Computed values

Task: estimate the PBE result for delafossite LaCuO2 (R-3m).
Answer: lattice parameter a 3.866 Å, c 17.03 Å, crystal density 5.298 g cm⁻³, avg. NN distance rNN 1.975 Å, distance from oxygen to the closest atom in its first coordination shell 1.815 Å and longest center-to-vertex distance in the O coordination polyhedron 1.815 Å
Measurements on it find a = 3.833, c = 17.092 Å (delafossite).